First-principles data

Pt2CdZn (P4/mmm) by TASK (remark: not checked against measurements) → ρ₀λ product along a (constant mean free path approximation) 12.8 ×10⁻¹⁶ Ω m², (ρ₀λ)_c, constant mean free path 9.88 ×10⁻¹⁶ Ω m², ρλ averaged over directions at constant λ 11.7 ×10⁻¹⁶ Ω m²
quartz (SiO2) (P3221), complex of Si-site B and Si-site Mg, charge 0, C1 symmetry, local vibrational mode: the highest of 4 by PBEsol at r2SCAN's lattice (remark: its lab check passed, but had no case like this) → mode frequency (harmonic) 1368 1/cm
CHNH adsorbed on θ-CuAl2(001) with Al termination by r2SCAN+rVV10//rev-vdW-DF2 (remark: the same calculation in rev-vdW-DF2 missed its lab check) → formation energy referenced to gas-phase CH4, NH3 and H2 1.00 eV
vacancy-compensated Gd-doped Pca2₁ ZrO2, Gd on 6.25% of cation sites and vacancies on 1.56% of O sites, (001) film, equibiaxial strain +3%, one SQS realization, cell contents Zr30Gd2O63 by HSE06 on r2SCAN+rVV10 geometries (remark: not checked against measurements; 4f levels left out) → calculated Eg (counting any defect levels) 4.95 eV
aminated monoclinic HfO2(001), with 3.8 bridging NH2 and 3.8 bridging OH per nm², etch step *Hf + *OH + HF(g) + NH3(g) → *Hf-F + H2O(g) + NH3(g) (HF turning OH into H2O, with NH3 as the proton's relay), 1.06 nm² cell by RPBE//r2SCAN+rVV10 (remark: not checked against measurements; other bonds change too; the barrier may be largely the molecule's release from another site; the surface is metastable, as it has a lower form) → reverse barrier height referenced to the adsorbed products 0.64 eV, overall activation barrier including product desorption (maximum energy increase from any state to a subsequent one) 0.54 eV
step in which adsorbed CH2CH and adsorbed O react to give adsorbed C2H2 and adsorbed OH on Cu(111) by rev-vdW-DF2 → transition-state C–H bond length for the bond being broken 1.35 Å, H-O bond length in the transition state (forming bond) 1.31 Å, magnitude of the imaginary vibrational wavenumber at the saddle point, slab kept rigid 1428 1/cm, total net Bader charge of the adsorbed species in the TS geometry -1.22 e, ΔE_ZPE‡ for the forward reaction -0.15 eV
a regular In-O bond near the interface of amorphous HfO2 on amorphous InGaZn4O7, 0.7 Å into the amorphous InGaZn4O7 from interface 2, total charge 0, reaction: among the atoms of In-O + H2O, a step that breaks Zn-O, O-Hf, Hf-O, Hf-O and O-H and forms In-O, Zn-O, Hf-O and O-H by HSE06 + transition-state theory with a kT/h prefactor (remark: one path at one site in one model; a more direct path may be much lower; not checked against measurements) → log10 of the ZPE-corrected forward rate constant in s⁻¹ at 125 °C 6.4, log10 of the ZPE-corrected forward rate constant in s⁻¹ at 400 °C 9.3, common logarithm of the zero-point-corrected back-reaction rate in s⁻¹ at 125 °C 7.7, common logarithm of the zero-point-corrected back-reaction rate in s⁻¹ at 400 °C 10.1
CO2/W(110) by rev-vdW-DF2 → nearest surface W distance from adsorbate O 2.11 Å, nearest surface W distance from adsorbate C 2.10 Å, longest O–C bond in the adsorbed species 1.40 Å
ZnTe (F-43m), 1/2[1-10](111) slip, shuffle set, normal strain of −3% (negative = compressive), energies as enthalpies at that constant normal stress by HSE06 on r2SCAN geometries (remark: not checked against measurements) → unstable stacking fault energy γ_usf with relaxation only normal to the slip plane 758 mJ/m²
InGaZnO4 in the amorphous state, Ga atom (with a share of the trapped electrons; neighbours O at 1.87, 1.88 and 1.93 Å; nearest metal In at 2.95 Å; 3.69 Å from the defect) at interstitial H (charge -1; as a hydroxyl; nearest metals Ga at 2.2 Å, Ga at 2.5 Å, Ga at 2.7 Å, Zn at 2.8 Å and In at 3.0 Å) by r2SCAN (remark: such values missed their lab check; a learned potential made the glass; metals trap two of the electrons, and in HSE06 such forms are almost never as stable as charge +1; includes a lasting rearrangement of the glass) → NQCC C_Q for Ga-71 14.3 MHz, EFG asymmetry parameter η 0.33
beta-Si3N4 (P63/m), complex of a vacant N site and the H interstitial, charge +1, spin 1/2, on the N site with 3 Si at a mean 1.73 Å, about Cs symmetry, nucleus: Si with 1 H at 1.54 Å and 3 N at 1.70 to 1.71 Å, 3.38 Å from the atom with the most spin by HSE06 (remark: this charge is never the stable one; the isotropic part lacks core polarization) → weakest principal silicon-29 hyperfine coupling -227 MHz, median-magnitude eigenvalue of A(²⁹Si) -228 MHz, largest-magnitude principal component of A(²⁹Si) -298 MHz
gas-phase reaction AlEt3 → AlEt2 + Et by CCSD(T)//PBE0-D3(BJ) (remark: not checked against measurements) → BDE at 298 K 320.1 kJ/mol
single I-for-Ti substitution in the uppermost atomic plane of Ti(0001), I does not stay on-site when relaxed by RPBE on rescaled rev-vdW-DF2 geometries (remark: the same calculation in rev-vdW-DF2 missed its lab check on pure metals; magnetic, but relaxed without spin; metastable, as a structure with a displaced host atom lies lower) → E_sub (I from HI(g) − ½H2(g), Ti to Ti(s)) -1.74 eV
pristine molybdenum (110) substrate, intact adsorbed SiCl4, surface coverage 0.89 nm⁻² by r2SCAN on r2SCAN+rVV10 geometries (remark: at best metastable, as a reacted form is lower) → WF after adsorption 3.78 eV
AlN(10-10), with one NH2 on each top Al and one H on each top N, band of the wag of NH2 bonded to Al (3 modes per cell) at the reacting site after the step N-H* + MoO2Cl2 → N-MoO2Cl* + HCl, 0.9 nm² cell by r2SCAN+rVV10 (remark: the product may have lower forms; less sure, as it couples to atoms that were held) → ω_harm (lowest mode of the band) 637 1/cm, highest harmonic frequency in the band 678 1/cm, ω_harm for an E-field along the surface normal 640 1/cm, harmonic wavenumber for an electric field parallel to the surface 656 1/cm
α-PbO2-type TiO2 with 1 Al for Ti and 1 F for O in 8 formula units, lowest arrangement found, stress-free, space group P1 by r2SCAN+rVV10 (remark: not checked against measurements; the α-PbO2-type cell's phonons weren't tested) → average Ti bond length 1.932 Å, Ti effective coordination number 5.4, average Al bond length 1.893 Å, Al effective coordination number 6